First-principles data

When [NbF6]⁻ in aqueous solution (octahedrally coordinated, singlet spin state) is calculated with B3LYP-D4/C-PCM with no outer waters, the zero-point energy is 30.7 kJ/mol, the harmonic wavenumber of the symmetric Nb–ligand stretch is 655 cm-1 and the niobium coordination number (CN) is 6.
When the reaction O-H* + MoO2Cl2 → O-MoO2Cl* + HCl at a full inhibitor layer of butylphosphonic acid (bound by BuPO3H2 + OH* → PC4H10O3* + H2O; 5.4 per nm²), less one molecule per cell, on a-Al2O3 with a surface OH coverage of 7.2 per nm² (cell footprint 1.11 nm², gas pressure set to 10 Pa) is calculated with transition-state theory on r2SCAN+rVV10 (remark: not checked against measurements; a higher saddle may lie on the way; one patch of a glass that a learned potential made; the reference layer relaxed to a lower form; the slab has a lower form; with estimated vibrations), the lg(A/s⁻¹) for the forward reaction of the adsorbed reactant, T = 400 °C is 13.2 and the decadic logarithm of the rate coefficient in s⁻¹ for reaction out of the adsorbed state at 400 °C is 6.5.